Simulation summary

1. Ga4PAsSb2 (space group Amm2), at 0.5 GPa: HSE06 strong-absorption onset (α = 10 μm⁻¹) 2.167 eV, reflectance (589 nm) 35.07 %, index of refraction at 589 nm 3.861, absorption index k at 589 nm 0.394, index of refraction at 193 nm 1.420, absorption index k at 193 nm 2.716
2. Cs5AuO2Se (space group P4/mmm, No. 123), on the lattice of Cs5AuO2Te: PBEsol strong-absorption onset (α = 10 μm⁻¹) 2.518 eV, reflectance (589 nm) 15.62 %, index of refraction at 589 nm 2.306, absorption index k at 589 nm 0.051, index of refraction at 193 nm 1.529, absorption index k at 193 nm 0.907